Calculated properties

- amorphous multicomponent oxide with In, Ga and Zn cations in a mole ratio of 3:2:1, In atom (bonded to 5 O; 3.79 Å from the defect) at an O vacancy (charge +2; the missing O was bonded to 2 In and 1 Ga; nearest metals Ga at 2.1 Å, In at 2.4 Å, In at 2.4 Å, In at 3.5 Å and Ga at 3.7 Å): r²SCAN (remark: not checked against measurements; a learned potential made the glass; without the cell's charged background, about 0.2 eV higher per unit of positive charge; with the core hole its sign may differ) In 1s binding energy shift in the initial-state approximation, relative to the In mean in the pristine film 0.23 eV, change in the atom's initial-state In 1s binding energy on introducing the defect 0.18 eV
- amorphous form of In2O3, In atom (bonded to 6 O; 3.91 Å from the defect) at interstitial H (charge -1; as H on metal; nearest metals In at 2.0 Å, In at 2.1 Å, In at 2.4 Å, In at 2.8 Å and In at 3.3 Å): r²SCAN (remark: not checked against measurements; a learned potential made the glass; usually not the lowest form at this charge; without the cell's charged background, about 0.2 eV higher per unit of positive charge; with the core hole its sign may differ) In 1s binding energy shift in the initial-state approximation, relative to the In mean in the pristine film 0.23 eV, change in the atom's initial-state In 1s binding energy on introducing the defect 0.00 eV
- amorphous multicomponent oxide with In, Ga and Zn cations in a mole ratio of 5:1:6, In atom (bonded to 5 O; 3.82 Å from the defect) at an O vacancy with one H 3.7 Å away (charge -1; as H on metal; the missing O was bonded to 2 In and 2 Zn; the metals nearest to the vacant site are Zn at 1.8 Å, In at 2.0 Å, Zn at 2.3 Å, In at 2.7 Å and In at 3.4 Å): r²SCAN (remark: not checked against measurements; a learned potential made the glass; it may ionize in a larger cell; metals trap two of the electrons, and in HSE06 such forms are almost never as stable as charge +1; without the cell's charged background, about 0.2 eV higher per unit of positive charge; with the core hole its sign may differ) In 1s binding energy shift in the initial-state approximation, relative to the In mean in the pristine film -0.02 eV, change in the atom's initial-state In 1s binding energy on introducing the defect 0.02 eV